Calculated properties

- monoclinic Ca5As7P in Cm: HSE06 (remark: doubtful: it includes the strain energy of another functional's geometry) energy of mixing from Ca5P8 and Ca5As8 in the C2/m structure -9.369 meV/atom